First-principles data

Formula  Theory  Change in zero-point vibrational energy (ZPVE) upon adsorption [eV]  Adsorbate net charge from Bader charge analysis [e]  Adsorption-induced work function change at a coverage of one adsorbate per 1.53 nm² [eV]  Largest harmonic frequency of the adsorbed species [cm⁻¹]
adsorbed SiBrCl3 on Si-terminated NbSi2(10-12)  rev-vdW-DF2  0.02  -0.04  -0.10  589